Calculated properties

optB88-vdW predicts that ScHf2Nb in Pmm2 ((001) plane strained biaxially by +1.5%) has a density of states within about 0.2 eV of the Fermi energy of 0.961 states/eV per atom and an average band velocity magnitude at E_F of 2.848 10⁵ m/s.
r²SCAN+rVV10 predicts that TaInO2 in P-6m2 has a density of states within about 0.2 eV of the Fermi energy of 0.266 states/eV per atom.
GGA-PBEsol predicts that TaC in P6_3/mmc (at 10 gigapascals) has a density of states within about 0.2 eV of the Fermi energy of 0.436 states/eV per atom.
GGA-PBE gives L12 Ni3Ge in Pm-3m (remark: doubtful) a density of states within about 0.2 eV of the Fermi energy of 0.478 states/eV per atom.
DFT-LDA gives NbWSe2Te2 in P-6m2 (-1.5% uniaxial strain along [11-20]) a density of states within about 0.2 eV of the Fermi energy of 0.540 states/eV per atom, a strain-induced change in total energy of 2.393 meV per atom and an applied uniaxial stress (σ > 0 for tension) of -2.040 GPa.
PBE+D3(BJ) predicts that VSSe in P-6m2 has a density of states within about 0.2 eV of the Fermi energy of 0.494 states/eV per atom, a spin polarisation of the electronic states near the Fermi level of -26.87 % and a largest on-site spin moment of 0.752 Bohr magnetons.
GGA-PBE gives a nanosheet of FeBrCl (fixed CuBrCl cell) a density of states within about 0.2 eV of the Fermi energy of 1.056 states/eV per atom, a spin polarisation of the electronic states near the Fermi level of -100 % and a largest on-site spin moment of 3.608 Bohr magnetons.
GGA-PBE predicts that BaSrRu2O6 in P4/mmm ((001) plane strained biaxially by -4.5%) has a density of states within about 0.2 eV of the Fermi energy of 0.702 states/eV per atom and a mean in-plane stress (negative in compression) of -12.44 GPa.
DFT-LDA gives corundum V2O3 ((0001) plane strained biaxially by -0.75%) (remark: doubtful) a density of states within about 0.2 eV of the Fermi energy of 0.582 states/eV per atom and a spin polarisation of the electronic states near the Fermi level of -5.64 %.
DFT-LDA gives γ′-TaCo3 a density of states within about 0.2 eV of the Fermi energy of 0.954 states/eV per atom and an average band velocity magnitude at E_F of 2.671 10⁵ m/s.
GGA-PBEsol predicts that MnFe2PdNi2 in Cm (+1.2% biaxial strain in the (001) plane) has a density of states within about 0.2 eV of the Fermi energy of 0.802 states/eV per atom, a spin polarisation of the electronic states near the Fermi level of -18.93 %, a largest on-site spin moment of 3.303 Bohr magnetons, a strain-induced change in total energy of 2.706 meV per atom and a mean in-plane stress (negative in compression) of 3.067 GPa.
SCAN gives Ta3Nb2P5 in Cm a density of states within about 0.2 eV of the Fermi energy of 0.148 states/eV per atom.
DFT-LDA predicts that Nb2CuAl in Pmmm ((001) plane strained biaxially by +0.5%) has a density of states within about 0.2 eV of the Fermi energy of 0.681 states/eV per atom.
DFT-LDA gives rutile-type RuO2 (at 3 gigapascals) a density of states within about 0.2 eV of the Fermi energy of 0.536 states/eV per atom.
rSCAN predicts that Fe3Co3Pt2 in Pmmm (uniaxial strain ∥ [100]: +1.5%) has a density of states within about 0.2 eV of the Fermi energy of 0.741 states/eV per atom, a spin polarisation of the electronic states near the Fermi level of -63.63 % and a largest on-site spin moment of 3.043 Bohr magnetons.
GGA-PBEsol gives Cs2PtAuO6 in Fm-3m (at 15 gigapascals) a density of states within about 0.2 eV of the Fermi energy of 0.957 states/eV per atom.
GGA-PBE gives Ta2CoNiSi2 in R3m a density of states within about 0.2 eV of the Fermi energy of 0.506 states/eV per atom.
SCAN gives InGaSe2 in P4/mmm ((001) plane strained biaxially by +1.5%) a density of states within about 0.2 eV of the Fermi energy of 0.390 states/eV per atom and a mean in-plane stress (negative in compression) of 0.776 GPa.
WC gives WC-type MoP a density of states within about 0.2 eV of the Fermi energy of 0.389 states/eV per atom and an average band velocity magnitude at E_F of 6.232 10⁵ m/s.
AM05 predicts that TaZrCN in R3m has a density of states within about 0.2 eV of the Fermi energy of 0.294 states/eV per atom and an average band velocity magnitude at E_F of 7.658 10⁵ m/s.
RPBE predicts that CoAgAl in I4mm (uniaxial strain ∥ [001]: +0.8%) (remark: doubtful) has a density of states within about 0.2 eV of the Fermi energy of 0.491 states/eV per atom.
GGA-PBEsol predicts that Cd2SeTe in R-3m (uniaxial strain ∥ [0001]: +2.4%) has a density of states within about 0.2 eV of the Fermi energy of 0.307 states/eV per atom, an average band velocity magnitude at E_F of 5.182 10⁵ m/s, a strain-induced change in total energy of 2.548 meV per atom and an applied uniaxial stress (σ > 0 for tension) of 1.462 GPa.
GGA-PBE gives NbSi2CGe2 in P3m1 a density of states within about 0.2 eV of the Fermi energy of 0.408 states/eV per atom.
GGA-PBEsol gives ZrTiSe2Te2 in P2/m a density of states within about 0.2 eV of the Fermi energy of 0.308 states/eV per atom.
DFT-LDA predicts that fluorite-type PtGa2 in Fm-3m has a density of states within about 0.2 eV of the Fermi energy of 0.445 states/eV per atom and an average band velocity magnitude at E_F of 9.347 10⁵ m/s.
LAK predicts that VCoAg in Imm2 (biaxially strained by +3% in the (001) plane, cell otherwise fixed) (remark: doubtful) has a density of states within about 0.2 eV of the Fermi energy of 0.925 states/eV per atom and an average band velocity magnitude at E_F of 1.863 10⁵ m/s.
GGA-PBEsol gives double perovskite Ba2CaOsO6 ((111) plane strained biaxially by +0.75%) a density of states within about 0.2 eV of the Fermi energy of 0.507 states/eV per atom, a spin polarisation of the electronic states near the Fermi level of 66.29 %, a largest on-site spin moment of 1.118 Bohr magnetons, a strain-induced change in total energy of 0.858 meV per atom and a mean in-plane stress (negative in compression) of 1.481 GPa.
GGA-PBEsol predicts that AuAgPdSn in P3m1 has a density of states within about 0.2 eV of the Fermi energy of 0.451 states/eV per atom.
RPBE predicts that LiAg7 in Fm-3m (+1.6% [110] uniaxial strain, lateral dimensions fixed) has a density of states within about 0.2 eV of the Fermi energy of 0.273 states/eV per atom.
RPBE gives PdCuIn in P3m1 (fixed AgCuIn cell) a density of states within about 0.2 eV of the Fermi energy of 0.402 states/eV per atom and an average band velocity magnitude at E_F of 7.919 10⁵ m/s.
GGA-PBEsol predicts that FePd3PtNi3 in P-4m2 (fixed FeCo3PtNi3 cell) has a density of states within about 0.2 eV of the Fermi energy of 1.013 states/eV per atom, a spin polarisation of the electronic states near the Fermi level of -33.69 % and a largest on-site spin moment of 2.726 Bohr magnetons.
LAK predicts that ZrMoNi6 in Pmm2 has a density of states within about 0.2 eV of the Fermi energy of 0.766 states/eV per atom.